DFT results

Within r²SCAN, the Ti_Si defect in TaSi₂ in P3₁12 (1 in 18) is found to have a ΔE_sub of 0.82 eV.
Within SevenNet-0+D3(BJ) (machine-learned potential), Lu substituting for Ti in rutile TiO2 in P42/mnm (1 in 8) is found to have a ΔE_sub of 0.35 eV.
The In_Ga defect in V₃Ga₂C in P4₁32 (1 in 8) was studied in DFT-LDA (remark: doubtful: it includes the strain energy of another functional's geometry), where its ΔE_sub equals 1.40 eV.
Sc substituting for Al (site 1 of 2) in D022 TiAl3 in I4/mmm (1 in 27) was studied in HSE (remark: doubtful: it includes the strain energy of another functional's geometry), where its ΔE_sub equals 0.61 eV.
Within HSE, Y substituting for Gd in GdAl2Si2 in P-3m1 (1 in 6) is found to have a ΔE_sub of -0.10 eV.
The Sn_Sb defect in PdPtSb₂ in P3̄m1 (1 in 18) was studied in r²SCAN, where its ΔE_sub equals -0.24 eV.
The Fe_Ga defect (site 5 of 6) in Ga₆N₄PAs in P3m1 (1 in 18) was studied in r²SCAN, where its ΔE_sub equals 0.95 eV.
The Cd_Cu defect in CuBC₄N₄ in P4̄3m (1 in 4) was studied in AM05 (remark: doubtful: it includes the strain energy of another functional's geometry), where its ΔE_sub equals 2.23 eV.
Ca substituting for Sn in α-SnS in Pnma (1 in 16) was studied in HSE, where its ΔE_sub equals -3.13 eV.
Within r²SCAN, O substituting for N (site 1 of 2) in Zr4AlN3 in P63/mmc (1 in 18) is found to have a ΔE_sub of -1.37 eV.
The Ru_Al defect (next to 8 Al and 3 Mn) in gamma2-Mn₅Al₈ in R3m (1 in 16) was studied in r²SCAN+rVV10 (remark: doubtful: it includes the strain energy of another functional's geometry), where its ΔE_sub equals -1.30 eV.
Mg substituting for Zn in Y4CuZn2Ga in R-3m (1 in 8) was studied in PET-OMat-S (machine-learned potential), where its ΔE_sub equals 0.64 eV.
Within HSE, the W_Mg defect in MgAl₂O₄ in I4₁/amd (1 in 4) (remark: doubtful: it includes the strain energy of another functional's geometry) is found to have a ΔE_sub of 9.46 eV.
Within HSE, the P_Se defect in Ba₄SbSe₂Br in I4/mmm (1 in 8) (remark: doubtful: it includes the strain energy of another functional's geometry) is found to have a ΔE_sub of 3.29 eV.
Within OFR2, the In_Sn defect in Ti₅Ga₂Sn in Fmmm (1 in 4) (remark: doubtful: it includes the strain energy of another functional's geometry) is found to have a ΔE_sub of 0.84 eV.
The W_Sc defect in Sc₂Pd₅Al in Pbam (1 in 8) was studied in PET-MAD-S 1.6 (machine-learned potential), where its ΔE_sub equals 4.08 eV.